Simulation summary

Formula & System & Method & Remark & ⁹¹Zr isotropic hyperfine coupling constant [MHz] \\
\hline
baddeleyite (zirconia) & chlorine-yttrium pair (ClO–YZr), charge +1, spin 1/2, on the O site with 3 Zr at a mean 2.09 Å, about C1 symmetry, nucleus: Zr with 6 O at 2.04 to 2.23 Å and 1 Cl at 2.57 Å, 4.92 Å from the atom with the most spin & DD-PBE0 on HSE06 geometries & this charge is never the stable one; the isotropic part is numerically unsure by about 3 MHz; the isotropic part lacks core polarization & -8.93 \\